Computed values

| compound | symmetry | system | functional | remark | effective mass of electrons [m_e] |
|---|---|---|---|---|---|
| tetragonal Bi₂OSI₂ | P-4m2, #115 | - | r2SCAN+D4 | - | 0.22 |
| orthorhombic SnO | Pmn2₁, #31 | -3% biaxial (010) strain at constant perpendicular cell length | r2SCAN+rVV10 | - | 0.30 |
| orthorhombic SnSi₃C₄ | Amm2, #38 | - | revPBE | - | 0.30 |
| LiMnO2 | P2/c | +4.5% shear strain between [001] and [010] | PBE | doubtful: the differences between the cells may be largely numerical noise or rounding | 1.65 |